DFT results

Q: What does DFT-r2SCAN give for Sr$_{2}$AlNbO$_{6}$ in P4/mmm (in the Sr$_{2}$FeNbO$_{6}$ lattice)?
A: The mean distance to the closest neighbouring atom is 2.115 Å and the average distance from the Al site to its 6 nearest neighbors is 2.000 Å.